Calculated properties

* V_O defect in the interface region of Si₄O₅N₂ on Si(001), 4.7 Å into the amorphous Si4O5N2 from interface 1, total charge 0, reaction: among the atoms of Si-Si + a free H atom, a step that forms Si-H: HISS (remark: one path at one site in one model; a more direct path may be much lower; a doubtful saddle; no saddle lies above both ends; not checked against measurements) energy of the transition state relative to the neutral site alone and a free H atom 0.06 eV
* near-interface regular Si–O bond, a-HfO₂ on a-SiO₂, 1.3 Å into the amorphous SiO2 from interface 1, total charge 0, reaction: Si-O + a free H atom → Si• + H-O: HISS (remark: one path at one site in one model; the bonds that change differ from those named; the path may cross electronic states; an end point may not be fully relaxed; more than one step, with one saddle converged; not checked against measurements) energy of the transition state relative to the neutral site alone and a free H atom 2.25 eV